Task: estimate the PET-MAD-S 1.6 (machine-learned potential) result for the (001) surface of KLiCu2Br4 (space group I222) (8.3 Å film).
Answer: surface energy γ 0.10 J/m^2

Q: What does r2SCAN meta-GGA give for PtSi4P4 (space group P1)?
A: The length of lattice vector a is 5.104 Å, the unit cell dimension b is 5.939 Å and the unit-cell edge length c is 6.146 Å.

Task: estimate the DFT (PBEsol) result for PbSr₂ (001) (space group #62) (thickness t = 15.1 Å).
Answer: surface energy γ 0.56 J/m^2

Q: What does r2SCAN meta-GGA give for lithium at the silicon position (LiSi) in C40 CrSi₂ (space group #180) (on 1 of 18 sublattice sites)?
A: The cell spin magnetic moment is 3 Bohr magnetons and the largest atomic spin magnetic moment is 0.711 Bohr magnetons.